{"compound": "layered-hexagonal Al0.75Sc0.25N (constrained flat) with O at a 6.25% anion-site fraction and cation vacancies at a 2.08% cation-site fraction for charge balance", "system": "Al35Sc12N45O3 SQS supercell, one configuration, coherent with wurtzite (0001) at +1% biaxial strain", "method": "HSE06 on r2SCAN+rVV10 geometries", "remark": "this method missed its lab check", "calculated band gap (counting any defect levels) [eV]": 3.10}
{"compound": "zinc oxide", "system": "complex of Cu incorporated on the Zn sublattice and Li incorporated on the Zn sublattice, charge 0, spin 1, about Cs symmetry, nucleus: Cu with 4 O at 1.85 to 1.92 Å, part of the defect and with the most spin", "method": "PBEsol on HSE06 geometries", "net spin on the atom (in its Voronoi cell) [electrons]": 0.793}
{"compound": "amorphous In-Ga-Zn-O (In:Ga:Zn = 5:1:3)", "system": "metal with a share of the trapped electrons at interstitial H (charge -1; with two electrons trapped on metals)", "method": "LAK ΔSCF on r2SCAN geometries", "remark": "not checked against measurements; a learned potential made the glass; without the cell's charged background, about 0.2 eV higher per unit of positive charge; most sites may ionize in a larger cell; most sites include a lasting rearrangement of the glass; most sites are probably less stable than at charge +1", "core-level Zn 2p binding-energy shift (relative to its element's mean in the defect-free film, mean over 7 sites where that is Zn) [eV]": -0.09, "core-level Zn 2p binding-energy shift (relative to its element's mean in the defect-free film, lowest of 7 sites where that is Zn) [eV]": -0.18, "core-level Zn 2p binding-energy shift (relative to its element's mean in the defect-free film, highest of 7 sites where that is Zn) [eV]": 0.08}
{"compound": "HfO2 (amorphous, surface OH: 6.7 nm⁻²)", "system": "band of the bend of OH bonded to two Hf (mixed with the bend of OH bonded to Hf and Mo; the 3rd highest in wavenumber of 4 such; one mode per cell) at the reacting site after the step O-H* + MoO2Cl2 → O-MoO2Cl* + HCl, A_cell = 1.2 nm²", "method": "DFT (PBEsol)", "remark": "not checked against measurements; one small patch, and a learned potential made the glass; the product may have lower forms", "infrared intensity (per cell, field normal to the surface) [km/mol]": 0.0}
{"compound": "rhombohedral perovskite lanthanum aluminate", "system": "N incorporated on the O sublattice, total magnetic moment 1 μB for q = +4 and 0 μB for q = +3", "method": "DFT (r2SCAN)", "remark": "it has rearranged away from the named sites; one charge would lose its carrier to a band; such energies were too low in their lab check", "vertical emission energy if radiative (electron capture at charge +4) [eV]": 3.32, "vertical photoionization energy (hole release from charge +4) [eV]": 1.07}
{"compound": "baddeleyite (zirconia)", "system": "Tc incorporated on the Zr sublattice, charge +1, spin 1, about C1 symmetry, nucleus: Tc with 7 O at 1.92 to 2.17 Å, part of the defect and with the most spin", "method": "DD-PBE0 on HSE06 geometries", "remark": "not checked against measurements", "quadrupole coupling eQVzz/h of ⁹⁹Tc [MHz]": -27.7}
{"compound": "free-standing (001) slab of monoclinic (P21/c) ZrO2 with 6 cation layers", "system": "p(2×1), clean surfaces, 1 La on Zr sites plus 1 H interstitial per 54 Å², dopants in the top cation layer", "method": "r2SCAN+rVV10", "remark": "not checked against measurements", "mean change on doping in the bond vectors of cation layer 1 (counted from the face near the dopants) [Å]": 0.50, "mean change on doping in the bond vectors of cation layer 2 (counted from the face near the dopants) [Å]": 0.30, "mean change on doping in the bond vectors of cation layer 3 (counted from the face near the dopants) [Å]": 0.13, "mean change on doping in the bond vectors of cation layer 4 (counted from the face near the dopants) [Å]": 0.07, "mean change on doping in the bond vectors of cation layer 5 (counted from the face near the dopants) [Å]": 0.05, "mean change on doping in the bond vectors of cation layer 6 (counted from the face near the dopants) [Å]": 0.04}
{"compound": "neutral aqueous hydrolysis of In(OH)2(H2O)–PH2 (a cluster mimicking InP) at the In–P bond", "system": "hydrolytic cleavage in neat water with 4 additional explicit waters", "method": "ωB97M-V/C-PCM//B3LYP-D4", "remark": "this method missed its lab check; the metal has fewer neighbors than in many solids, so may react far more easily than its film; the metal may hold too few waters; ωB97M-V's barriers on metals are below measured ones", "Gibbs energy barrier at 25 °C (largest rise from the reactants or any minimum reached first) [kJ/mol]": 109.1, "log10 of the Eyring rate per bond in s⁻¹ (25 °C, in pure water)": -6.3}